| Formula | Space group | Case | Theory | Remark | Result |
|---|---|---|---|---|---|
| ZB GaAs | - | Be incorporated on the Ga sublattice next to a vacant As site (Be<sub>Ga</sub>–Va<sub>As</sub>), charge +1, spin 1/2, about Cs symmetry, nucleus: Ga with 3 As at 2.45 to 2.46 Å, with the most spin | HSE06 | this charge is never the stable one | atomic spin population (Voronoi partitioning) 0.416 electrons; net s-electron spin within the atom's projector augmented-wave sphere 0.060 electrons; site-projected net spin of p character (PAW sphere) 0.178 electrons; N<sub>d</sub>↑ − N<sub>d</sub>↓ in the atom's PAW sphere 0.001 electrons |
| diamond cubic Si | Fd-3m | Au at a substitutional site next to interstitial vanadium, charge +2, spin 1, about C2v symmetry, nucleus: V with 9 Si at 2.45 to 2.77 Å and 1 Au at 2.75 Å, part of the defect and with the most spin | PBEsol on HSE06 geometries | transition-metal guests' couplings missed their lab check; the orbital term is left out, and may be large | ⁵¹V isotropic HFCC -52.9 MHz; ⁵¹V anisotropic hyperfine coupling constant b (A<sub>∥</sub> = A<sub>iso</sub> + 2b) 16.7 MHz |
| clean (0001) surface of cobalt | - | Hf atom (bonded to 4 F, and to 2 Co of the surface) of intact adsorbed HfF4, coverage 1.19 per nm² | r²SCAN ΔSCF on r²SCAN+rVV10 geometries | not checked against measurements; less sure for a transition metal in a compound | XPS chemical shift of Hf 4f7/2 vs. Hf bonded to 4 F in HfF<sub>4</sub>(g) (adsorbate-free surface work function added) -3.82 eV; initial-state Hf 4f7/2 binding energy shift (vs. Hf bound to 4 F in gaseous HfF<sub>4</sub>, work function of the adsorbate-free surface added) -0.47 eV; final-state (FS) term of the Hf 4f7/2 CLS (ref. Hf bound to 4 F in HfF<sub>4</sub> gas, adsorbate-free surface WF added) -3.35 eV |
| six-coordinate site of α-AlF<sub>3</sub>(01-12) | - | ligand transfer F* + NbCl5 → Cl* + NbFCl4, which hands Cl to a top Al atom (originally bonded to 6 F), 1.92 nm² cell | r²SCAN+rVV10 | this method missed its lab check on barriers; a higher saddle may lie on the way; a lower path may exist; a more strongly bound state lies off this path | overall energy barrier, desorption included (largest energy rise from any state to any later state) 1.91 eV |
| a-SrTiO<sub>3</sub> | - | reaction Ti-O + HF → Ti-F + H-O of one molecule with one Ti-O bond, at one 1.78 Å bond picked as typical, with the attacked Ti bonded to 4 O, and the leaving O to 1 Ti and 3 Sr at angles of 99°, 108° and 133° to the bond | r²SCAN+rVV10 | this method missed its lab check on reaction energies; a learned potential made the glass; other bonds change too; the search is unsure in glasses with a metal; the molecule splits at another bond first; the attacked bond doesn't fully break | ΔG<sub>r</sub> (T = 25 °C, p<sub>i</sub> = 1 bar for every gas) -0.94 eV; ΔG<sub>r</sub> (T = 400 °C, p<sub>i</sub> = 1 bar for every gas) -0.35 eV; ΔG<sub>r</sub> (T = 900 °C, p<sub>i</sub> = 1 bar for every gas) 0.42 eV |
| hydroxylated m-ZrO<sub>2</sub>(-111) slab with 4.5 bridge-bonded OH per nm² of surface | - | N atom (in C6H17HfN2O; bonded to 2 C and Hf) of the adsorbed product of the step O-Hf(NEtMe)3* + H2O → O-Hf(NEtMe)2(OH)* + HNEtMe (earlier: Hf(NEtMe)4 binds at O-H and loses NEtMe as HNEtMe), coverage 0.75 per nm² | PBEsol ΔSCF on r²SCAN+rVV10 geometries | not checked against measurements; the product may have lower forms | N 1s core-level shift relative to N bonded to 2 C and one Hf in gas-phase Hf(NEtMe)4 -0.52 eV |
| (Si2Ga)≡N• dangling bond near the Si<sub>3</sub>N<sub>4</sub>/polar Al<sub>0.25</sub>Ga<sub>0.75</sub>N interfaces | - | 1.3 Å into the amorphous Si3N4 from interface 1, the metal face, (0001), of Al0.25Ga0.75N against Si3N4 | r²SCAN | one site in one model; the carrier is trapped on other atoms nearby; involves a charge at which the stack's own anions bond to each other; the same calculation in HSE06 missed its lab check | spacing of the (q/q−1) and (q+1/q) charge transition levels, U_eff = ε(q/q−1) − ε(q+1/q), at q = 0 0.31 eV |
| lattice diffusion of Nb in Rh | - | - | r²SCAN | this method missed its lab check | energy barrier for migration of the pair formed by Nb on a Rh site and a Rh vacancy 1.98 eV |
| CH<sub>3</sub>CH(CH)NCHCNC(CH<sub>3</sub>)CH<sub>3</sub>(ads) on CoSi<sub>2</sub>(110) with Co/Si termination | - | - | rev-vdW-DF2 | this method missed its lab check | formation energy referenced to gas-phase CH<sub>4</sub>, NH<sub>3</sub> and H<sub>2</sub> 7.17 eV |
| rs-GaN with 12.5 cation% Zn and 12.5 cation% Ge | - | stress-free, one quasi-random Ga36Zn6Ge6N48 cell | LDA | the same calculation in r2SCAN+rVV10 missed its lab check | total energy relative to the wurtzite structure 795.5 meV per formula unit |
| a-As<sub>2</sub>Se<sub>3</sub> | - | one CH4 molecule, at one cell's bottleneck, centred 2.43 Å from the nearest atom of the undisturbed glass, closest contact H to Se 2.44 Å | r²SCAN+rVV10 | a learned potential made the glass; a lower path may be missing | hop distance over the barrier 3.0 Å; maximum displacement of any glass atom between the initial and final states of the hop 1.2 Å; barrier height of that single hop above the higher of its two minima, at coarser numerical settings 0.19 eV; single-hop migration barrier from the deeper site (coarser settings) 0.38 eV |
| Si vacancy near the interface in a HfO<sub>2</sub>/SiO<sub>2</sub>/Si<sub>0.75</sub>Ge<sub>0.25</sub>(001) stack, Si<sub>0.75</sub>Ge<sub>0.25</sub> strained to Si | - | 1.6 Å into the Si0.75Ge0.25 from interface 4, the lower (001) face of Si0.75Ge0.25 against SiO2, at a site bonded to 4 Si | HSE06 | one site in one model; the defect moves or rebonds away from this site; this method missed its lab check | one third of the trace of the 29Si hyperfine tensor A, atom with the most spin, charge state +1 -313.7 MHz |